With DFT (r2SCAN), we obtain for InPO4 (Cmmm) (+1.8% shear deformation between [010] and [100]) (remark: without LO-TO splitting) a highest zone-center phonon frequency of 876 cm-1.
With PET-OMat-S (machine-learned potential), we obtain for Al8PAs6Sb (R3m) a shear modulus (Hill average) of 38.07 GPa, a Young's modulus (Hill average) of 95.59 GPa, an elastic constant C11 of 120.8 GPa, an elastic constant C12 of 38.82 GPa, an elastic constant C13 of 33.23 GPa and an elastic constant C33 of 134.1 GPa.
With hybrid DFT (HSE06), we obtain for Ag2CdGeSe3Te (Cm) (+0.8% biaxial strain parallel to (010)) a volume of 28.3 Å³/atom.
With DFT (PBEsol), we obtain for SrMgLaIn (P4mm) a density of states within about 0.2 eV of the Fermi level of 0.818 states/eV per atom, a mean Fermi velocity of 2.785 10⁵ m/s, a shear modulus (Hill average) of 16.13 GPa, a Young's modulus (Hill average) of 41.58 GPa, an elastic constant C11 of 42.11 GPa and an elastic constant C12 of 27.23 GPa.
With SG4, we obtain for Hf3ZrGeSi (C2) a density of states within about 0.4 eV of the Fermi level of 0.504 states/eV per atom and an energy of mixing from Hf4GeSi and Zr4GeSi in the I422 structure of 1.415 meV/atom.
With DFT (PBEsol), we obtain for Rh2CuAl3 (P4/mmm) a volume of 13.1 Å³/atom.
Calculations on MgSeO (P213) with MGGAC (remark: doubtful) yield a mean electron effective mass of 1.32 m_e.
With TM, we obtain for MnFe2Co3 (P4/mmm) (-1.2% biaxial strain parallel to (110)) a net magnetic moment of 2.30 μB/atom.